Computed values

In₅Ru₄Fe [P4/mmm, tetragonal]
functional: PBEsol+DMFT
maximum dynamically screened moment of a d shell in the paramagnetic state: 2.098 μ_B
largest instantaneous d-shell magnetic moment: 2.453 μ_B